PBE+D3(BJ) run on ordered Ge₀.₅Si₂.₅N₄ [Pm, monoclinic], neutral point defect Fᵢ, 28 atoms per supercell, pure elements as reference (remark: doubtful: it includes the strain energy of another functional's geometry) finished: defect formation energy = -0.80 eV
PBEsol run on GeO₈SiTi₂ [C2, monoclinic], neutral point defect Vac_O (site 2 of 4), 24 atoms per supercell, pure elements as reference finished: defect formation energy = 5.50 eV